Calculated properties

Compound & Symmetry & Functional & Remark & Formation energy from the elements [eV per atom] \\
\hline
Co2IrSi3 & P4/mmm & DFT-HSE06 & - & -0.2 \\
Au2SiBi2 & P2_1/m & DFT-PBEsol & - & 0.1 \\
In2TaNbO8 & P2 & N12 & doubtful: it includes the strain energy of another functional's geometry & -2.3 \\
YZnIn2 & P4/mmm & AM05 & - & -0.4 \\
TiTaMnPt & F-43m & RPA@PBEsol & doubtful: it includes the strain energy of another functional's geometry & -0.4 \\
CdIn2Se4 & I422 & r2SCAN+D3(BJ) & - & -0.5 \\
Zr2PdAl2 & P4/mbm & PET-OMat-S (machine-learned potential) & - & -0.6 \\
K5AuI4 & C2/m & PET-OMAD-S (machine-learned potential) & - & -1.3 \\
Cs3Li3Bi2 & R-3m & DFT-PBEsol & - & -0.4 \\
V2TiMoSi4 & Pm & SG4 & doubtful: it includes the strain energy of another functional's geometry & -0.6 \\
SrAl2Se4 & I422 & DFT-PBEsol & - & -1.2 \\
Ga4SbPBi2 & I-4 & DFT-HSE06 & - & -0.2 \\
Rh5Au & P4/mmm & DFT-r2SCAN & - & 0.1 \\
Ca2Pt5AuAl4 & Cmmm & r2SCAN+D3(BJ)-ATM & - & -1.0 \\
TiRu3 & Pm-3m & GAM & - & -0.1 \\
chalcopyrite CuAlSe2 & I-42d & PET-OMat-S+D3(BJ) (machine-learned potential) & - & -0.6 \\